Sc3MoO6 (R-3) | r2SCAN+U | net magnetic moment 0.00 μB/atom
Na2Ni3O6 (C2/m, monoclinic) | r2SCAN+U | net magnetic moment 0.00 μB/atom